* transition state of the gas-phase ligand exchange Mo((CH3)3CN)2(N(CH3)2)2 + BH3 → MoH((CH3)3CN)2(N(CH3)2) + BH2N(CH3)2, singlet path, step 2 of 2: ωB97X-D3(BJ) Mo-N distance (bond that the reaction breaks) 2.99 Å, Mo-N Mayer bond order (bond that the reaction breaks) 0.05, B-H distance (bond that the reaction breaks) 1.92 Å, B-H Mayer bond order (bond that the reaction breaks) 0.15, Mo-H distance (bond that the reaction forms) 1.73 Å, Mo-H Mayer bond order (bond that the reaction forms) 0.81